Simulation summary

compound  symmetry  case  method  remark  result
short-circuited Ru(0001)/ZrO2(100)/Ru(0001) capacitor with a tetragonal (P42/nmc) film  -  8 cation planes thick, clamped to the polar phase's lattice, pseudocubic indices, fourfold axis in the plane along the polar phase's long axis, hcp Ru strained to fit the film, abrupt single-domain model  r2SCAN+rVV10  the same calculation in HSE06 missed its lab check; the electrode is strained by up to 5.5%; the film's middle turned polar  Schottky barrier for electrons, averaged over the two electrodes 1.53 eV; mean Schottky barrier for holes at the two interfaces 2.88 eV
cubic Y2O3  Ia-3  N on O's site next to Si on Y's site, charge +4, C1 symmetry, local vibrational mode: the 5th highest of 6  r²SCAN  its lab check passed, but had no case like this  harmonic wavenumber ν̃ 706 cm⁻¹; harmonic wavenumber for ²⁸Si → ³⁰Si isotopic substitution at the Si atom of the defect 704 cm⁻¹; localised-mode wavenumber in the harmonic approximation for ¹⁵N rather than ¹⁴N on the defect's N site 695 cm⁻¹; harmonic wavenumber after ¹⁶O → ¹⁸O isotopic substitution of one oxygen atom 1.46 Å from the defect's nitrogen 694 cm⁻¹
ligand-loss step (cyclo[C(CH2)CHCHCHCH])Ir(COD)(ad) → cyclo[C(CH2)CHCHCHCH](ad) + Ir(COD)(ad) on the (100) facet of Ir  -  cod: 1,5-cyclooctadiene  harmonic transition-state theory on rev-vdW-DF2  this method missed its lab check on barriers  log10 of the reverse rate constant in s⁻¹ at 300 °C, per site at unit coverages -0.1
bare Nb(110)  -  ordered monolayer of the phosphonic acid C4H11O3P (R-PO(OH)2 → RPO3H* + ½ H2, R = butyl)  rev-vdW-DF2  this kind of calculation missed its lab check  energetically most favorable coverage on a per-molecule basis (out of 3.72, 4.34 and 5.21) 3.72 molecules/nm²
HfZrO4  Pc  La on Zr's site next to interstitial H, polar orthorhombic phase, Hf and Zr in alternate (001) planes, charge -1, spin 1/2, about C1 symmetry, nucleus: Zr with 7 O at 2.08 to 2.21 Å, 3.29 Å from the atom with the most spin  r2SCAN on HSE06 geometries  not checked against measurements; this charge is never the stable one; the sign means little, as η is near 1  CQ(⁹¹Zr) -11.5 MHz
amorphous Ta2O5 with a surface OH concentration of 4.7 per nm²  -  reaction O-Hf(NMe2)3* + H2O → O-Hf(NMe2)2(OH)* + HNMe2 (co-reactant's ligand exchange; following O-H* + Hf(NMe2)4 → O-Hf(NMe2)3* + HNMe2; the grafted Hf is bonded to one O and one OH of the surface), surface cell area 1.27 nm²  RPBE//r2SCAN+rVV10  r2SCAN+rVV10 missed its lab check on barriers; a barrierless path may exist; a lower path may exist; one patch of a glass that a learned potential made; other bonds change too; the starting surface has a lower form  reverse barrier from the adsorbed products 1.08 eV; effective energy barrier including the desorption step (largest climb from any state to any later state) 0.05 eV
amorphous In-Ga oxide (In:Ga = 1:2)  -  O atom (bonded to 3 Ga; 2.90 Å from the defect) at an O vacancy holding one H (charge -1; as H on metal; the missing O was bonded to 1 In and 2 Ga; nearest metals Ga at 1.8 Å, In at 2.1 Å, Ga at 2.4 Å, In at 3.0 Å and Ga at 3.6 Å)  r²SCAN  such values missed their lab check; a learned potential made the glass; it may ionize in a larger cell; metals trap two of the electrons, and in HSE06 such forms are almost never as stable as charge +1  NQCC C_Q for ¹⁷O 5.12 MHz; quadrupolar asymmetry 0.65
antiparallel bilayer of Bi2Te3 in AbCaB BaCbA stacking  -  registry given bottom first, anions in caps  optB86b-vdW  not checked against measurements; sensitive to the choice of valence shells  energy relative to AbCaB CbAcB stacking 154.88 meV per unit cell; interlayer distance between facing atomic planes 3.882 Å
monoclinic HfO2  P21/c  Ti on Hf's site next to interstitial O, charge -1, spin 1/2, about C1 symmetry, nucleus: Hf with 7 O at 2.05 to 2.25 Å, 3.16 Å from the atom with the most spin  HSE06  this charge is never the stable one; the isotropic part lacks core polarization  hafnium-177 hyperfine interaction tensor eigenvalue closest to zero -10.2 MHz; ¹⁷⁷Hf principal hyperfine coupling constant (middle by magnitude) -10.4 MHz; principal component of A(¹⁷⁷Hf) with the largest absolute value -11.5 MHz
amorphous Ga-Zn-O with Ga:Zn = 1:1  -  O atom (bonded to 2 Ga and 1 Zn; 3.21 Å from the defect) at an O vacancy holding two H (charge +2; as one H on metal and a hydroxyl; the missing O was bonded to 1 Ga and 2 Zn; nearest metals Ga at 1.7 Å, Zn at 2.1 Å, Zn at 2.1 Å, Zn at 2.9 Å and Zn at 3.8 Å)  HSE06 on r2SCAN geometries  such values missed their lab check; a learned potential made the glass  NQCC C_Q for ¹⁷O 4.97 MHz
amorphous Ga-Zn oxide (Ga:Zn = 1:5)  -  Zn atom (with a share of the trapped electrons; neighbours O at 2.05, 2.08, 2.18 and 2.42 Å; nearest metal Zn at 2.65 Å; 1.62 Å from the defect) at an O vacancy with one H 2.4 Å away (charge -1; as H on metal; the missing O was bonded to 4 Zn; the metals nearest to the vacant site are Zn at 1.6 Å, Zn at 1.6 Å, Zn at 1.8 Å, Zn at 2.3 Å and Zn at 3.2 Å)  LAK ΔSCF on r2SCAN geometries  not checked against measurements; a learned potential made the glass; the structure isn't a minimum in HSE06; it may ionize in a larger cell; metals trap two of the electrons, and in HSE06 such forms are almost never as stable as charge +1; without the cell's charged background, about 0.2 eV higher per unit of positive charge  ΔEB(Zn 2p) with respect to the pristine-film Zn average -0.13 eV
amorphous Ga-Zn-O with Ga:Zn = 2:1  -  O atom (bonded to 2 Ga and 1 Zn; to 2 Ga and 2 Zn without the defect; 2.83 Å from the defect) at an O vacancy (charge 0; the missing O was bonded to 2 Ga and 2 Zn; nearest metals Zn at 2.1 Å, Ga at 2.2 Å, Ga at 2.2 Å, Zn at 2.3 Å and Ga at 3.5 Å)  r²SCAN  such values missed their lab check; a learned potential made the glass  NQCC C_Q for ¹⁷O 4.41 MHz; quadrupolar asymmetry 0.46
CH3OH(ads) → CH2OH(ads) + H(ads) on Me-amd-precovered (2.4 nm⁻²) Ru(10-15)  -  1.69 nm² cell, Me-amd: N,N'-dimethylacetamidinate  harmonic transition-state theory on optB88-vdW//rev-vdW-DF2  the same calculation in rev-vdW-DF2 missed its lab check on clean surfaces' barriers  log10 k_fwd (s⁻¹) at 200 °C 6.0; log10 k_fwd (s⁻¹) at 300 °C 7.1; log10 k_fwd (s⁻¹) at 400 °C 7.9; log10 of the reverse rate constant in s⁻¹ at 300 °C, per site at unit coverages 5.7
Sn diffusion along the coincidence interface of Cu(111) with Al-terminated α-Al2O3(0001)  -  matched at 13:4 surface cells, rotated by 13.9°, Al2O3 strained by -4.2% and -4.2%  r²SCAN  this method missed its lab check; an idealized interface; metastable, as the host can rebuild around the defect; the cell's two interfaces act on each other across the thin layer  segregation energy relative to the most stable site in bulk Cu (negative = favourable) -0.98 eV
thermal ALD of Rh on Rh(111) from [RhCl(CO)2]2, then NH3  -  doses: 10 Pa for 2 s then 100 Pa for 10 s, with 5 s purges  a mean-field microkinetic model on RPBE//rev-vdW-DF2 (worse than guessing on published processes)  this model missed its lab check; depends on steps whose barriers are unknown; the model has no sink for the precursor's carbon, so any that stays limits growth; no growth of Rh; that may be false, as this functional puts deposition too far uphill  net growth per cycle of rhodium at a deposition temperature of 100 °C 0.00 atoms/nm²
amorphous In-Ga-Zn oxide (In:Ga:Zn = 1:3:6)  -  Zn atom (neighbours O at 1.88, 1.90 and 1.93 Å; nearest metal Zn at 2.84 Å; 2.27 Å from the defect) at an O vacancy (charge +2; the missing O was bonded to 1 Ga and 2 Zn; nearest metals Zn at 2.3 Å, Zn at 2.4 Å, Zn at 2.9 Å, Ga at 3.0 Å and Ga at 3.1 Å)  LAK ΔSCF on r2SCAN geometries  not checked against measurements; a learned potential made the glass; includes a lasting rearrangement of the glass; without the cell's charged background, about 0.2 eV higher per unit of positive charge  ΔEB(Zn 2p) with respect to the pristine-film Zn average 0.65 eV